Simulation summary

pristine TiN(100), reaction [C2H3O2]* + Mo(PhEt)2 → [C2H3O2]Mo(PhEt)* + PhEt (Mo(PhEt)2 = bis(ethylbenzene)molybdenum) at a full inhibitor layer of acetic acid (bound by AcOH → C2H3O2* + ½ H2; 5.6 per nm²), 1.78 nm² periodic slab, gas held at 10 Pa by transition-state theory on rev-vdW-DF2//r2SCAN+rVV10 (remark: not checked against measurements; a spectator ligand has slipped on or left its metal; an unconfirmed saddle; with estimated vibrations) → common logarithm of the net per-site reaction rate in s⁻¹ at 150 °C, competition from other reactions ignored -40.8, common logarithm of the net per-site reaction rate in s⁻¹ at 250 °C, competition from other reactions ignored -33.4, common logarithm of the net per-site reaction rate in s⁻¹ at 350 °C, competition from other reactions ignored -28.3